First-principles data

GGA-PBE run on In3GaTe4, free-standing 2D crystal, -1.5% equibiaxial in-plane strain finished: nearest-neighbor distance averaged over all atoms = 2.749 Å, separation of the outermost nuclei along the surface normal = 5.635 Å, shortest In–X distance (X in the first shell) = 2.658 Å, d_max from In to its first coordination shell = 2.874 Å
LDA run on CdZnO2 (P-4m2), (001) biaxial strain, ε_∥ = +2.4%, ε_⊥ = 0 (remark: without LO-TO splitting) finished: highest phonon wavenumber at q = 0 (without LO–TO splitting) = 488 cm-1